Calculated properties

When FrCsNaSb (space group P-3m1, no. 164) is calculated with PET-MAD-S 1.6+D3(BJ) (machine-learned potential) (remark: without LO-TO splitting), the top zone-centre optical mode is 133 cm-1.
When Sr6CTeCl6 (space group P4/mmm, no. 123) is calculated with PET-OMat-S (machine-learned potential), the elastic constant C44 is 11.77 GPa, the ν_H is 0.234, the polycrystalline P-wave velocity is 3.974 km/s, the transverse acoustic velocity v_T in polycrystalline form is 2.343 km/s and the Debye temperature derived from elastic moduli is 243.1 K.
When Sc3NiCu2Al3 (space group P-62m) is calculated with AM05, the D(E) averaged from about 0.2 eV below to about 0.2 eV above E_F is 0.573 states/eV per atom.
We ran vdW-DF-cx on InSeO3F (space group P-1) (remark: doubtful: it includes the strain energy of another functional's geometry) and found that its E_f is -1.30 eV/atom.
We ran DFT (LDA) on YTiPt6 (space group P4/mmm, no. 123) ([110]–[001] shear strain: +3.38%) and found that its D(E) averaged from about 0.2 eV below to about 0.2 eV above E_F is 0.488 states/eV per atom.
When Ta6Pt7 (space group R-3m, no. 166) is calculated with PET-OMat-S (machine-learned potential), the bulk modulus B is 235 GPa.
We ran DFT (PBEsol) on K2MoF6 (space group P-3m1, no. 164) and found that its D(E) averaged from about 0.2 eV below to about 0.2 eV above E_F is 0.836 states/eV per atom, its spin polarisation near the Fermi level is 100 % and its highest spin moment of any atom is 1.667 Bohr magnetons.
When InGa4P2N2Sb (space group Cm, no. 8) (5 GPa) is calculated with DFT (r2SCAN), the a is 12.31 Å, the lattice constant b is 3.664 Å, the lattice parameter c is 9.107 Å, the calculated density is 5.669 g cm⁻³, the average nearest-neighbor distance is 2.107 Å and the shortest bond length from Sb to its first coordination sphere is 2.549 Å.